Q: What does LAK on r2SCAN geometries give for an O atom (bonded to 2 In and 1 Zn; 3.78 Å from the defect) at interstitial H (charge +1; as a hydroxyl; nearest metals Ga at 2.3 Å, Zn at 2.5 Å, Zn at 2.6 Å, Ga at 2.6 Å and Zn at 2.8 Å) in amorphous InGaZnO4 cooled from the melt at 270 K/ps (remark: such values missed their lab check; a learned potential made the glass; includes a lasting rearrangement of the glass)?
A: The NQCC C_Q for ¹⁷O is 3.36 MHz.